When NOF (P212121) is calculated with r2SCAN+rVV10, the shear elastic modulus is 7 GPa and the Young modulus is 16 GPa. We ran DFT (r2SCAN) on NiSr₂H₄ (Pnma) and found that its shear elastic modulus is 33 GPa and its Young modulus is 80 GPa.